Simulation summary

Pt3 Rh1 (Fmmm, No. 69); DFT (r2SCAN); theoretical band-gap energy 0.00 eV
Hg1 Se2 Te1 Zn2 (P3m1, No. 156), (11-20) facet, 4.2 Å film; DFT (r2SCAN); ionization energy 5.77 eV
Sr3Ga2As4 (C2/c), neutral Ga vacancy, 36-atom cell, from the pure elements; PET-OMat-S (machine-learned potential); defect formation enthalpy ΔHf 2.45 eV
Ag1 Cu1 Ni1 Sn1 (R-3m, No. 166), neutral nickel vacancy, 32-atom cell, from the pure elements; SevenNet-l3i5 (machine-learned potential); defect formation enthalpy ΔHf -0.05 eV
Al2 Au1 Ca1 Pt1 (Fmm2, No. 42); hybrid DFT (HSE06); volume per atom 19.7 Å^3/atom
Au2 Cu1 Sr1 (R-3m, No. 166), (10-10) facet, 10.2 Å film; hybrid DFT (HSE06); theoretical band-gap energy 0.00 eV
Be1 Hg1 S2 (Pna21, No. 33), (100) facet, 6.4 Å film; DFT (r2SCAN); E_vac − E_CBM 4.03 eV
Ca1 Hf1 O8 V2 (I-4m2, No. 119), (100) facet, 10.5 Å film; hybrid DFT (HSE06); theoretical minimum direct energy gap 4.170 eV
Ag2 Au1 Se4 Si1 (I-42m, No. 121), antimony substituting for silicon, 1 in 4; DFT (r2SCAN); lattice parameter a 5.853 Å; c-axis lattice parameter 11.87 Å; average distance from the dopant site to its 4 nearest neighbors 2.553 Å; relative change in mean atomic volume 2.287 %
Cu2VSe3S (Cm); MS0 (remark: doubtful: it includes the strain energy of another functional's geometry); E_mix (ref. Cu2VS4 and Cu2VSe4, both P-42m) -1.988 meV atom⁻¹
C1 Ga1 Nb3 (Cmcm, No. 63); DFT (r2SCAN); volume per atom 14.9 Å^3/atom
Hf3 N2 Sn1 (P63/mmc, No. 194), neutral hafnium vacancy (3-fold site), 36-atom cell, from the pure elements; PET-OMat-S (machine-learned potential); defect formation enthalpy ΔHf 1.60 eV
Cd1 Pb4 S3 Se2 (R3m, No. 160); SevenNet-0 (machine-learned potential); lowest optical phonon frequency at Γ (imaginary shown as negative) 27.17 cm⁻¹
La2 Sc1 Y1 (R3m, No. 160); BEEF-vdW (remark: doubtful: it includes the strain energy of another functional's geometry); formation enthalpy 0.07 eV/atom
La6GaSn2, (10-10) film, about 7 Å thick (on the ordered crystal's own axes); DFT (PBEsol); density of states N(E) averaged over approximately EF ± 0.2 eV 1.387 states/eV per atom
Al1 As7 Ga6 (I-4m2, No. 119), phosphorus substituting for arsenic (site 4 of 4), 1 in 14; hybrid DFT (HSE06); theoretical widest DOS gap near the Fermi level EF 1.540 eV; theoretical gap between the highest occupied and lowest unoccupied levels 1.540 eV